Task: estimate the HSE06+D3 result for a 2D sheet of Bi2Sb2Se3Te3 in No. 10 (1-layer).
Answer: mean NN distance 2.898 Å, separation of the outermost nuclei along the surface normal 7.629 Å, lattice parameter a 4.177 Å and lattice parameter b 7.221 Å

Q: What does DFT (PBEsol) give for a (001)-cut slab of Au2Ga5 (thickness ≈ 10 Å, indices referred to the ordered cell, Cu substituted for the outermost Au)?
A: The mean NN distance is 2.521 Å, the separation of the outermost nuclei along the surface normal is 7.814 Å and the distance from a substituted site to the nearest host atom in the film is 2.395 Å.

Q: What does r2SCAN meta-GGA give for a VCr8(100) slab in No. 139 (12.7 Å thick film)?
A: The mean NN distance is 2.388 Å and the z_max − z_min of the slab's atomic positions is 11.41 Å.

Task: estimate the r2SCAN+D3(BJ) result for a sheet of 2H-WS2 in P63/mmc (4 layers).
Answer: mean NN distance 2.406 Å, separation of the outermost nuclei along the surface normal 21.77 Å and average spacing between adjacent layers 6.215 Å

Q: What does r2SCAN meta-GGA give for the (110) surface of La4HfAs5 in I4 (13.3 Å film)?
A: The mean NN distance is 2.859 Å, the z_max − z_min of the slab's atomic positions is 11.70 Å and the shortest interatomic distance is 2.714 Å.

Q: What does r2SCAN meta-GGA give for a Mo3MnGa2C2(11-20) slab in No. 156 (4.5 Å thick film)?
A: The mean NN distance is 2.158 Å, the z_max − z_min of the slab's atomic positions is 3.347 Å and the shortest interatomic distance is 1.933 Å.

Task: estimate the r2SCAN meta-GGA result for the (001) surface of ScTi5Co6 in Immm (18.9 Å film) (remark: doubtful).
Answer: mean NN distance 2.539 Å, z_max − z_min of the slab's atomic positions 17.13 Å and shortest interatomic distance 2.433 Å

Task: estimate the r2SCAN meta-GGA result for a ScAgGa(10-10) slab in No. 189 (12.8 Å thick film).
Answer: mean NN distance 2.743 Å, z_max − z_min of the slab's atomic positions 11.21 Å and shortest interatomic distance 2.664 Å

Q: What does r2SCAN meta-GGA give for a B-tantala(001) slab (8.0 Å thick film)?
A: The mean NN distance is 1.845 Å, the z_max − z_min of the slab's atomic positions is 9.149 Å and the shortest interatomic distance is 1.737 Å.

Q: What does DFT (PBEsol) give for the (11-20) surface of In5AsSb4 in R-3m (4.2 Å film)?
A: The mean NN distance is 2.844 Å, the z_max − z_min of the slab's atomic positions is 3.470 Å and the shortest interatomic distance is 2.694 Å.

Q: What does r2SCAN meta-GGA give for an Y6AlSb2(10-10) slab in No. 189 (7.1 Å thick film)?
A: The mean NN distance is 3.064 Å, the z_max − z_min of the slab's atomic positions is 5.182 Å and the shortest interatomic distance is 3.024 Å.

Task: estimate the HSE06 hybrid DFT result for a rubidium nickel tribromide(11-20) slab in No. 194 (7.2 Å thick film) (remark: not the ground state).
Answer: mean NN distance 2.724 Å, z_max − z_min of the slab's atomic positions 6.839 Å and shortest interatomic distance 2.500 Å

Task: estimate the HSE06 hybrid DFT result for the (11-20) surface of Cs5AuAs2 in R-3m (12.3 Å film).
Answer: mean NN distance 3.184 Å, z_max − z_min of the slab's atomic positions 10.57 Å and shortest interatomic distance 2.505 Å

Q: What does r2SCAN meta-GGA give for an YCu4(001) slab in No. 139 (8.9 Å thick film)?
A: The mean NN distance is 2.449 Å, the z_max − z_min of the slab's atomic positions is 7.001 Å and the shortest interatomic distance is 2.326 Å.

Task: estimate the r2SCAN meta-GGA result for a Sc4RuCu2Ga(10-10) slab in No. 166 (5.3 Å thick film).
Answer: mean NN distance 2.619 Å, z_max − z_min of the slab's atomic positions 4.346 Å and shortest interatomic distance 2.533 Å

Task: estimate the HSE06 hybrid DFT result for a KCdAs(100) slab in No. 129 (11.3 Å thick film).
Answer: mean NN distance 2.960 Å, z_max − z_min of the slab's atomic positions 9.302 Å and shortest interatomic distance 2.617 Å

Q: What does r2SCAN meta-GGA give for an Au3Cu(11-20) slab in No. 166 (5.7 Å thick film)?
A: The mean NN distance is 2.599 Å, the z_max − z_min of the slab's atomic positions is 4.124 Å and the shortest interatomic distance is 2.510 Å.

Task: estimate the r2SCAN meta-GGA result for a Ru2AuAl3(110) slab in No. 123 (8.7 Å thick film).
Answer: mean NN distance 2.544 Å, z_max − z_min of the slab's atomic positions 6.828 Å and shortest interatomic distance 2.436 Å

Q: What does r2SCAN meta-GGA give for an Ag5Al3(11-20) slab in No. 160 (7.3 Å thick film)?
A: The mean NN distance is 2.708 Å, the z_max − z_min of the slab's atomic positions is 5.766 Å and the shortest interatomic distance is 2.652 Å.

Task: estimate the HSE06 hybrid DFT result for a HfTi2GeO8(010) slab in No. 71 (9.7 Å thick film).
Answer: mean NN distance 1.887 Å, z_max − z_min of the slab's atomic positions 8.946 Å and shortest interatomic distance 1.784 Å

Q: What does HSE06 hybrid DFT give for a barium hexafluorostannate(001) slab in No. 225 (4.5 Å thick film)?
A: The mean NN distance is 2.050 Å, the z_max − z_min of the slab's atomic positions is 3.841 Å and the shortest interatomic distance is 1.920 Å.

Q: What does r2SCAN meta-GGA give for a CrRh2(010) slab in No. 63 (20.5 Å thick film)?
A: The mean NN distance is 2.597 Å, the z_max − z_min of the slab's atomic positions is 19.12 Å and the shortest interatomic distance is 2.561 Å.

Task: estimate the HSE06 hybrid DFT result for the (100) surface of Ca2MgO3 in Immm (9.7 Å film).
Answer: mean NN distance 2.121 Å, z_max − z_min of the slab's atomic positions 8.132 Å and shortest interatomic distance 1.941 Å

Q: What does r2SCAN meta-GGA give for a WRu4Al3(100) slab in No. 139 (4.2 Å thick film)?
A: The mean NN distance is 2.513 Å, the z_max − z_min of the slab's atomic positions is 2.553 Å and the shortest interatomic distance is 2.437 Å.